When Mo on the Ge site in rutile germanium dioxide (Δμ<sub>i</sub> = 0 for all elements, relative to the elemental phases) is calculated with r2SCAN with HSE06 band edges (remark: not checked against measurements), the energy of defect formation with the Fermi level at the gap centre is -0.72 eV and the stable charge state q at midgap E<sub>F</sub> is 1 e. When B on the Zn site in sphalerite zinc selenide (Δμ<sub>i</sub> = 0 for all elements, relative to the elemental phases) is calculated with rev-vdW-DF2 with HSE06 band edges (remark: not checked against measurements), the energy of defect formation with the Fermi level at the gap centre is 2.19 eV and the stable charge state q at midgap E<sub>F</sub> is 1 e. When C on N's site in wurtzite AlN [P63mc] (with the pure elements as reservoirs) is calculated with HSE06 (remark: not checked against measurements), the energy of defect formation with the Fermi level at the gap centre is 3.96 eV, the stable charge state q at midgap E<sub>F</sub> is -1 e, the E<sub>form</sub> at the VBM (q = +4) is 3.84 eV, the E<sub>form</sub> at the VBM (q = +3) is 4.02 eV, the E<sub>form</sub> at the VBM (q = +1) is 4.41 eV and the E<sub>form</sub> at the VBM (q = 0) is 5.09 eV. When an O interstitial in zinc-blende gallium phosphide (Δμ<sub>i</sub> = 0 for all elements, relative to the elemental phases) is calculated with r2SCAN with HSE06 band edges (remark: a lower state may be missing; not checked against measurements), the energy of defect formation with the Fermi level at the gap centre is -1.32 eV and the stable charge state q at midgap E<sub>F</sub> is 0.00 e.